{"formula": "tetragonal WCaO4", "case": "Bi_Ca defect, dopant: Bi, 25%", "xc": "DFT-r2SCAN", "lattice constant a [Å]": 5.266, "lattice constant c [Å]": 11.37, "mean distance from the doped site to its 8 nearest neighbours [Å]": 2.454, "change in volume per atom [%]": 1.136}